optB88-vdW//r²SCAN+rVV10 gives the reaction Mo(cht)(CO)2* + H2 → Mo(cht)(CO)2(H2) (which leaves the surface) on amorphous Al2O3 with 7.2 OH per nm², carrying the product of Mo(cht)(CO)3 → Mo(cht)(CO)2* + CO (1.11 nm² cell) (remark: not checked against measurements; one patch of a glass that a learned potential made; the slab has a lower form) a barrier height measured from the adsorbed state of 0.86 eV, a ΔE‡ relative to the separated reactants of 0.69 eV, an energy of the adsorbed products relative to the separated reactants of 0.36 eV, a net reaction energy with reactants and products at infinite separation of 1.53 eV and an E_des of the gaseous product of 1.17 eV.
DFT-r2SCAN predicts that a substitutional nitrogen impurity (N_O) in amorphous InGaZnO4 (at an O site originally bonded to Ga at 1.90 Å, Zn at 2.13 Å, In at 2.18 Å, In at 2.25 Å) (remark: a learned potential made the glass; not checked against measurements, and a related check on crystals missed; a single hole may be bound too weakly; one site in one model) has an E_CBM - E(+/0) of 0.83 eV, an E_CBM - E(0/-) of 0.66 eV, an E(+/0) - E_VBM of 0.61 eV and an E(0/-) - E_VBM of 0.77 eV.
transition-state theory on r²SCAN+rVV10 predicts that the reaction O-[C3H9Si]* + Hf(NMe2)4 → O-Hf(NMe2)3* + [C3H9Si]NMe2 (Hf(NMe2)4 = tetrakis(dimethylamido)hafnium) at a full inhibitor layer of (dimethylamino)trimethylsilane (bound by SiMe3(NMe2) + H* → SiC3H9* + C2H7N; 3.0 per nm²), less one molecule per cell, on hydroxylated m-ZrO2(-111) with 4.5 × 10¹⁴ bridging OH/cm² (1.33 nm² cell, gas at 10 Pa) (remark: not checked against measurements; from a constrained structure, not a true saddle; the separated products may be too high; with estimated vibrations) has a common logarithm of the net per-site reaction rate in s⁻¹ at 150 °C, competition from other reactions ignored of -17.4, a common logarithm of the net per-site reaction rate in s⁻¹ at 250 °C, competition from other reactions ignored of -15.2 and a common logarithm of the net per-site reaction rate in s⁻¹ at 350 °C, competition from other reactions ignored of -13.8.
r²SCAN+rVV10 predicts that the etch step Cl2(g) → Cl (on 1 O) + Cl (on 1 Ti) (Cl2 breaking its Cl-Cl bond) on bare anatase TiO2 (101) slab (1.16 nm² cell) has a Cl–Cl distance at the saddle point, bond broken by the reaction of 2.60 Å and a minimum possible magnitude of the TS imaginary frequency of 113 cm^-1.
HSE06 on r²SCAN geometries gives an extra Ga atom in organosilicate glass (SiCOH) with CH2 as a quarter of its bridges (charge +3, Fermi level at mid-gap, mean over cells' lowest sites) (remark: not checked against measurements; the glass is a bond-switching model) a solution energy relative to an isolated Ga atom of 4.51 eV.
DFT-PBEsol gives B in an interstitial site at the mixed dislocation with b = (1/2)⟨111⟩ and a 71° angle between line and Burgers vector in W in Im-3m (Burgers vector 1/2⟨111⟩, line along ⟨111⟩, glide plane (110), one defect per 8.2 Å of line) a B nearest-neighbour distance in bulk of 1.97 Å and a Löwdin charge of B in the bulk of -0.84 e.
rev-vdW-DF2 gives WOCl4* + SiCl3* → WOCl3* + SiCl4* on tetragonal WSi2(112) (Si termination) (remark: this method missed its lab check; a lower path, on which other bonds change too, may exist; the barrier may be far too high, as the path may not begin at the reactant's lowest pose; further bonds break past the saddle) an Ea relative to separately adsorbed reactants of 2.48 eV.
transition-state theory on RPBE with PBEsol's prefactor predicts that a single Ru adatom at an A step (with a square microfacet) of Pt(111) (remark: the same calculation in r2SCAN+rVV10 missed its lab check on barriers; the adatom is metastable, as it's lower once it enters or rearranges the surface; the prefactor is assumed, and may be tenfold off; only a scale, as the barrier is under 3 kT) has a per-path rate constant for interlayer exchange down the step at 400 °C of 2.1e+11 s⁻¹.
DFT-r2SCAN gives the bcc Mo(001) / Ru-terminated CsCl-type RuAl(001) junction (listed from the bottom up, strained by up to 2.8%, close-packed rows parallel) (remark: this method missed its lab check; an idealized interface) a Wad (RuAl on Mo) of 7.13 J/m².
r²SCAN-D4/SMD//B3LYP-D4 gives acid hydrolysis of the Si–N bond in the SiCN cluster model Si(CH3)(NH2)2-NHSiH3 by aqueous H3O⁺ (3 further explicit waters, etchant at 1 mol/L, associative path) (remark: this method missed its lab check) a Gibbs free energy of the fourth transition state (Si-N bond cleavage) relative to the separated reactants at 25 °C of -39.1 kJ/mol and a free energy of the product complex with respect to the isolated reactants at 25 °C of -108.7 kJ/mol.
r²SCAN ΔSCF on r²SCAN+rVV10 geometries gives an O atom (in C2H5O3Zn; bonded to 2 O) of the adsorbed product of the step O-ZnEt* + O3 → O-Zn(CH2CH2-OOOH)* (earlier: ZnEt2 binds at O-H and loses Et as C2H6) on hydroxylated wz-ZnO(0001) (5.6 μ-OH nm⁻²) (coverage 0.92 per nm²) (remark: not checked against measurements; the slab has an unscreened polarization field; the product may have lower forms; less sure, as electrons probably drifted into a level that the hole pulls down) a core-level O 1s binding-energy shift (relative to O bonded to 2 O in gaseous O3) of -9.28 eV and a final-state (screening) part of the O 1s shift (relative to O bonded to 2 O in gaseous O3) of -3.23 eV.
transition-state theory on r²SCAN+rVV10 predicts that the reaction O-Hf(MeCp)2(OMe)* + H2S → O-Hf(MeCp)2(SH)* + MeOH (co-reactant's ligand exchange; following O-H* + Hf(MeCp)2Me(OMe) → O-Hf(MeCp)2(OMe)* + CH4; the grafted Hf is bonded to one O of the surface) on α-cristobalite SiO2(101) surface with a single-silanol density of 4.9 nm⁻² (1.63 nm² cell) (remark: this method missed its lab check on barriers; a higher saddle may lie on the way) has a log10(k/s⁻¹) from the adsorbed state at 300 °C of 3.1 and a log10(k/s⁻¹) from the adsorbed state at 400 °C of 4.5.